DFT results

Zn₄SeSTe₂ [Aem2]; hybrid DFT (HSE06); computed band gap E$_g$: 2.15 eV
BiPd$_4$Hf$_4$Sb$_3$ [Fmm2, no. 42]; HSE06+D3(BJ); enthalpy of formation: -0.55 eV atom⁻¹
WCr3P6Sb2 [Cm]; hybrid DFT (HSE06) (remark: doubtful); computed direct gap E$_g$,dir: 0.423 eV
Rh$_4$MnHf$_5$ [P4/mmm, no. 123]; PET-OMat-S (machine-learned potential); V/N: 17.0 Å³/atom